[RPBE on r²SCAN+rVV10 geometries] T-phase (P4mm) PbZr₀.₅Ti₀.₅O₃ (001) layer between two grounded Ir (001) contacts, 16 cation planes thick, ending in (Zr,Ti)O2 below and PbO above, ordered alloy, fcc Ir strained to fit the film, abrupt single-domain model (remark: not checked against measurements): Eup − E_down per unit area = -1.56 J/m^2
[r²SCAN] Si3Ge (P-4m2) with Zn on 6.25% of the Ge sites (7.5×10²⁰ cm⁻³), ordered alloy, periodic array of neutral dopants, at the undoped r2SCAN lattice, no spin-orbit coupling (remark: the same calculation in HSE06 missed its lab check): m_opt (pristine host, rigid-band model, equal hole density) = 0.373 m_e, unscreened plasma frequency ħω_p (rigid-band model of the undoped host, same hole density) = 2.36 eV
[HSE06 ΔSCF on r²SCAN+rVV10 geometries] α-cristobalite SiO₂(101) surface carrying 4.9 Si-H per nm², C atom (in C2H5O2; bonded to H, 2 O and C) of reacted acetic acid (turned into C2H5O2 (with H from the slab, on Si)), adsorbed at a surface density of 0.61 × 10¹⁴ per cm² (remark: its lab check passed, but had no case like this; other products may be lower): BE(C 1s) relative to E_vac of the surface prior to adsorption (single-line experimental calibration) = 293.63 eV
[r²SCAN+rVV10] single Co adatom on graphene with its in-plane lattice constant expanded by 3% in both directions (remark: this method missed its lab check on barriers; assumes that the spin changes freely along the path): adatom migration barrier for hopping in the most favorable direction = 0.151 eV
[rev-vdW-DF2] surface reaction SiH₂Cl₂* → SiH₂Cl* + Cl* on silicon-terminated Mo₃Si(110) precovered with 3.7 N(CH₃)₂/nm², slab area 1.35 × 10⁻¹⁴ cm² per cell (remark: the layer rearranges into a higher form than its reference, and a lower one may exist; the search may have missed a lower arrangement of the layer): silicon-chlorine distance in the activated complex (bond being broken) = 2.72 Å, imaginary frequency of the transition state (magnitude, rigid slab) = 79 cm^-1, Bader charge on the adsorbate in the transition state (net) = -0.95 e, ΔZPE‡ (forward) = -0.02 eV
[r²SCAN] TiSi₂ (space group Cmcm, no. 63), vacancy-mediated migration of ruthenium, Ti-site substitution plus Ti vacancy, a < c < b cell convention (remark: not checked against measurements): solute–vacancy binding energy (positive = attractive) = 0.11 eV
[r²SCAN with half a core hole] InGaZnO₄ (amorphous), O atom (of a hydroxyl; neighbours In at 2.21 Å (which has 6 O), In at 2.22 Å (6 O), Ga at 2.23 Å (5 O); H at 0.965 Å; 0.96 Å from the defect) at interstitial H (charge +1; as a hydroxyl; nearest metals Ga at 2.6 Å, In at 2.7 Å, In at 2.7 Å, Ga at 3.0 Å and Zn at 3.4 Å), 1 eV smearing, energy calibration from the experimental ZnO peak position (remark: such values missed their lab check; a learned potential made the glass; includes a lasting rearrangement of the glass): O K-edge XANES onset energy at σ = 0.25 Mb = 533.54 eV, center of mass of the O K-edge XAS spectrum between 528 and 548 eV = 540.33 eV, energy of the 1st of 3 peaks in the oxygen K-edge X-ray absorption spectrum = 536.1 eV, energy position of oxygen K-edge XANES peak 2 of 3 = 540.0 eV, energy of the 3rd of 3 absorption maxima at the oxygen K edge = 546.0 eV
[harmonic transition-state theory on rev-vdW-DF2] bond scission of adsorbed HCO that gives CH* and O* on rhodium (100) (remark: this method missed its lab check on barriers): log10(kf/s⁻¹) at 200 °C = 2.2, log10(kf/s⁻¹) at 300 °C = 4.1, log10(kf/s⁻¹) at 400 °C = 5.5, lg(k_rev/s⁻¹) at 300 °C, site-normalised, unit coverages = 1.2
[LAK ΔSCF on r²SCAN geometries] amorphous oxide of In and Zn in the atomic ratio 1:2, Zn atom (with a share of the trapped electrons; neighbours O at 1.99, 2.00 and 2.44 Å; nearest metal Zn at 2.41 Å; 1.46 Å from the defect) at an O vacancy with one H 2.9 Å away (charge -1; as H on metal; the missing O was bonded to 1 In and 3 Zn; the metals nearest to the vacant site are Zn at 1.5 Å, Zn at 1.6 Å, Zn at 1.9 Å, In at 2.7 Å and In at 2.9 Å) (remark: not checked against measurements; a learned potential made the glass; metals trap two of the electrons, and in HSE06 such forms are almost never as stable as charge +1; without the cell's charged background, about 0.2 eV higher per unit of positive charge): zinc 2p core-level binding energy minus its mean value in the film without defects = 0.78 eV
[DD-PBE0 on HSE06 geometries] wurtzite AlN (space group P63mc), B on Al's site next to a vacancy of N, charge +2, spin 1/2, about Cs symmetry: combined contribution of all aluminum atoms to the net spin magnetisation = 0.69 electrons, combined contribution of all boron atoms to the net spin magnetisation = 0.04 electrons, combined contribution of all nitrogen atoms to the net spin magnetisation = 0.27 electrons
[HSE06] missing oxygen atom in amorphous In-Si oxide with an In-to-Si atomic ratio of 5:1, site average, EF at the conduction-band edge, referenced to ½O₂ (remark: a learned potential made the glass; not checked against measurements): charged-state formation energy (q = +2) = 2.68 eV
[optB88-vdW//rev-vdW-DF2] the reaction SiH4* → SiH3* + H* on Co/Si-terminated CoSi(100) precovered with 1.3 iPr-amd per nm², 1.56 nm² cell, iPr-amd: N,N'-diisopropylacetamidinate (remark: not checked against measurements; it may split as it lands): reaction energy at infinite separation of the adsorbed species = -0.34 eV